Sn2SeTe (space group P4/mmm, #123), +2.25% biaxial strain in the (100) plane
functional: MACE-MPA-0 (machine-learned potential)
strain energy E_s: 6.599 meV per atom
half-trace of the in-plane stress tensor (compression negative): 1.525 GPa

CdZnSeTe (space group Pmm2, #25), -2% biaxial strain in the (001) plane
functional: DFT (LDA)
strain energy E_s: 4.388 meV per atom
half-trace of the in-plane stress tensor (compression negative): -1.284 GPa

orthorhombic potassium thioantimonate, -1% biaxial strain in the (001) plane
functional: MACE-MPA-0 (machine-learned potential)
strain energy E_s: 0.596 meV per atom
half-trace of the in-plane stress tensor (compression negative): -0.311 GPa

SnGeO4 (space group Pmn2_1, #31), +2% biaxial strain in the (010) plane
functional: rigid-ion Morse (force field)
strain energy E_s: 9.860 meV per atom
half-trace of the in-plane stress tensor (compression negative): 7.262 GPa

MgZn4O5 (space group C2/m, #12), -1.5% biaxial strain in the (001) plane, other dimensions held
functional: DFT-r2SCAN
strain energy E_s: 6.039 meV per atom
half-trace of the in-plane stress tensor (compression negative): -6.952 GPa

TiWAl4 (space group Amm2, #38), +2% uniaxial strain along [001], other dimensions held
functional: EAM (force field)
strain energy E_s: 1.978 meV per atom
stress along the uniaxial loading direction (positive for tension): 1.753 GPa

2H-tungsten diselenide, -1.5% uniaxial strain along [0001]
functional: PBE+D3(BJ)
strain energy E_s: 1.097 meV per atom
stress along the uniaxial loading direction (positive for tension): -1.145 GPa

NbMoCo6 (space group P-6m2), -2.25% uniaxial strain along [0001], other dimensions held
functional: PET-OMat-S (machine-learned potential)
strain energy E_s: 8.174 meV per atom
stress along the uniaxial loading direction (positive for tension): -10.22 GPa